Simulation summary

Cs2KVI6 (C2/m, #12) by r²SCAN+U+rVV10 => electron mass (along b) 4.8 m_e, electron mass (at 11° from a) 9.2 m_e, electron mass (at 11° from the normal to the ab plane) 28 m_e
ZnGa5Al (P4/mmm) by r²SCAN => interband ε2 (3 eV) 7.7, interband ε2 (5 eV) 1.5
ScHfNiSi2 (C2/m, #12) by r²SCAN => permittivity at 633 nm (ε1) 5.9, permittivity at 633 nm (ε2) 19
K3(AsF6)Cl2 (C2/m, #12) by r²SCAN => r2SCAN gap without the coupling 4.06 eV
FeRhIr2 (I4/mmm, #139) by r²SCAN => mean interband ε2 from 800 to 2500 nm 81
Pt7AlSn2 (I4/mmm) by r²SCAN => mean Bader basin volume (Pt) 19.8 Å³, mean Bader basin volume (Al) 5.0 Å³, mean Bader basin volume (Sn) 15.7 Å³
SrMg5Sb4 (P-3m1, #164) by r²SCAN+rVV10 => shear modulus 22.3 GPa, Young's modulus 57.5 GPa, Poisson ratio 0.29, density 4.14 g/cm³, hydrostatic bulk modulus 44.8 GPa, universal anisotropy index 0.34
ErCoGe2 (Cmcm) by r²SCAN => mean interband ε2 from 800 to 2500 nm 23
Ta2NbFe8Al (P3m1, #156) by r²SCAN => states at the Fermi level per eV per atom of its element (Ta 5d) 0.78, states at the Fermi level per eV per atom of its element (Nb 4d) 1.41, states at the Fermi level per eV per atom of its element (Fe 3d) 0.52, states at the Fermi level per eV per atom of its element (Al 3p) 0.22
Na3PtRh3O8 (R-3m, #166) by r²SCAN => distance to the next valence band 0.15 eV
C12H11BrN2O2 (P-1, #2) by r²SCAN+rVV10 => distance to the next valence band 0.23 eV
Ba2AgZn3Al4 (P-4m2, #115) by r²SCAN => mean Bader basin volume (Ba) 26.5 Å³, mean Bader basin volume (Ag) 27.3 Å³, mean Bader basin volume (Zn) 24.3 Å³, mean Bader basin volume (Al) 18.7 Å³
K4TiS4 (P42/nmc) by r²SCAN + spin-orbit coupling => valence spin splitting 0.00 meV, valence spin splitting coefficient α 0.00 eV Å, conduction spin splitting 0.00 meV, conduction spin splitting coefficient α 0.00 eV Å
PtInBi (F-43m, #216) by r²SCAN => mean Bader basin volume (Pt) 25.3 Å³, mean Bader basin volume (In) 20.9 Å³, mean Bader basin volume (Bi) 26.3 Å³
K2Zn(SO4)2 (P2_1/c, #14) by HSE => calculated least direct gap 6.76 eV, calculated band gap with spin-orbit coupling 6.68 eV
Na2Ca3HfO6 (C2/m, #12) by r²SCAN shifted to the HSE06 gap => refractive index at 589 nm (along b) 1.84, refractive index at 589 nm (at 7° from a) 1.85, refractive index at 589 nm (nearly perpendicular to the ab plane) 1.87
FrTl5F6 (C2/m, #12) by r²SCAN => nearest neighbours (Tl–F) 2.52 Å, nearest neighbours (Fr–F) 2.96 Å
Sc4Sn2N (I4/mmm, #139) by r²SCAN => energy of formation -1.15 eV/atom
AgMnZrS4 (Imma, #74) by r²SCAN => band centre from the valence band top (filled shells, S 3p) -3.09 eV
AgIn2 (Cmmm, #65) by r²SCAN => electrons per atom (filled shells, Ag 4d) 9.8, band centre from the Fermi level (filled shells, Ag 4d) -5.29 eV, electrons per atom (filled shells, In 5s) 1.2, band centre from the Fermi level (filled shells, In 5s) -5.29 eV, electrons per atom (filled shells, In 5p) 2.0, band centre from the Fermi level (filled shells, In 5p) -3.45 eV
Sr2MgS3 (Pnma, #62) by r²SCAN => bulk modulus 50 GPa
Y3Rh2Sn (P4/mmm, #123) by r²SCAN (remark: metallic, and in good metals electrons carry most of the heat) => bulk over shear modulus 2.87, longitudinal sound speed 4.22 km/s, transverse sound speed 2.06 km/s, mean sound speed 2.31 km/s, Debye temperature 245 K, minimum lattice thermal conductivity 0.59 W/(m K)
TaNiPt4 (Cmmm, #65) by r²SCAN => mean Bader charge (Ta) 1.84 e, mean Bader charge (Ni) 0.11 e, mean Bader charge (Pt) -0.49 e
Ag2CdSiSe2S2 (C2, #5) by r²SCAN + spin-orbit coupling => valence spin splitting 35 meV, conduction spin splitting 0.00 meV, conduction spin splitting coefficient α 0.07 eV Å